First-principles data

Q: What does r2SCAN+rVV10 give for triclinic TaHg2Br6 in No. 2?
A: The minimum optical phonon frequency at q = 0 is 21 cm^-1 and the frequency of the highest optical mode at the Γ point (LO–TO splitting included) is 247 cm^-1.

Q: What does r2SCAN+D4 give for monoclinic Sb4H3Cl9 in No. 6?
A: The minimum optical phonon frequency at q = 0 is 18 cm^-1 and the frequency of the highest optical mode at the Γ point (LO–TO splitting included) is 1925 cm^-1.

Q: What does r2SCAN+rVV10 give for CsNiI3 in P63/mmc?
A: The minimum optical phonon frequency at q = 0 is 34 cm^-1 and the maximum phonon frequency ω_max at the Gamma point (no NAC) is 171 cm^-1.

Task: estimate the r2SCAN+D4 result for monoclinic germanium tetrachloride in No. 14.
Answer: minimum optical phonon frequency at q = 0 31 cm^-1 and frequency of the highest optical mode at the Γ point (LO–TO splitting included) 460 cm^-1

Task: estimate the r2SCAN+rVV10 result for Rb2TeSe4 in C2/m.
Answer: minimum optical phonon frequency at q = 0 41 cm^-1 and frequency of the highest optical mode at the Γ point (LO–TO splitting included) 256 cm^-1

Q: What does r2SCAN meta-GGA give for orthorhombic potassium ozonide in No. 63?
A: The minimum optical phonon frequency at q = 0 is 72 cm^-1 and the maximum phonon frequency ω_max at the Gamma point (no NAC) is 1080 cm^-1.

Q: What does r2SCAN+rVV10 give for trigonal Si4BC4S in No. 156?
A: The minimum optical phonon frequency at q = 0 is 53 cm^-1 and the maximum phonon frequency ω_max at the Gamma point (no NAC) is 1084 cm^-1.

Task: estimate the r2SCAN+rVV10 result for SnP4F2 in Pm.
Answer: minimum optical phonon frequency at q = 0 34 cm^-1 and frequency of the highest optical mode at the Γ point (LO–TO splitting included) 468 cm^-1